First-principles data

Crystal, Symmetry, Case, Functional, Mean electron mass [m_e]
Li2RbBrCl2, Immm, -1.6% uniaxial strain along [010], LDA, 0.39
C8H6O4S2W, P-1, -, HSE06+D3, 3.08